First-principles data

According to r2SCAN, Sn-doped MgZnO2 (Pmc2₁), 6.25% Sn_Zn, 1.3×10²¹ cm⁻³ (ordered alloy, periodic dopants in charge state q = 0, undoped lattice parameters from r2SCAN) (remark: not checked against measurements) has a mean Δa/a0 (free cell) of 0.471 %, a strain along the a lattice vector with the cell unconstrained of 0.274 %, an εb, dopant-induced strain along b with the cell relaxed of 0.418 %, a lattice strain parallel to c on releasing the cell constraint of 0.723 %, a fractional lattice constant change divided by dopant number density of 3.56 Å3 and a calculated band gap change due to dopant-induced lattice strain alone of -0.051 eV.